Simulation summary

r2SCAN meta-GGA run on amorphous InGaZnO4 (cooled at 270 K/ps), nearest metal to an H on metal at an O vacancy holding one H (charge +1) (remark: such values missed their lab check; a learned potential made the glass; some sites include a lasting rearrangement of the glass) finished: magnitude of the ⁶⁷Zn quadrupole coupling constant C_Q, averaged over 8 sites where the metal is Zn = 15.7 MHz, ⁶⁷Zn NMR quadrupolar coupling magnitude abs(C_Q), lowest of 8 Zn sites = 10.4 MHz, upper end of the range of ⁶⁷Zn C_Q magnitudes across 8 sites occupied by zinc = 25.4 MHz, 1σ width of the distribution of zinc-67 quadrupolar coupling (C_Q) magnitudes over 8 Zn sites = 5.0 MHz, gallium-71 quadrupolar coupling magnitude C_Q averaged across 14 sites where the atom is gallium = 16.7 MHz, ⁷¹Ga QCC magnitude (C_Q), min. of 14 sites where the metal is Ga = 4.6 MHz
r2SCAN meta-GGA run on amorphous 1:1:2 indium-gallium-zinc oxide, nearest metal to an H on metal at an O vacancy holding two H (charge 0) (remark: such values missed their lab check; a learned potential made the glass; some sites include a lasting rearrangement of the glass) finished: magnitude of the ⁶⁷Zn quadrupole coupling constant C_Q, averaged over 4 sites where the metal is Zn = 18.9 MHz, ⁶⁷Zn NMR quadrupolar coupling magnitude abs(C_Q), lowest of 4 Zn sites = 12.6 MHz, upper end of the range of ⁶⁷Zn C_Q magnitudes across 4 sites occupied by zinc = 33.4 MHz, 1σ width of the distribution of zinc-67 quadrupolar coupling (C_Q) magnitudes over 4 Zn sites = 9.8 MHz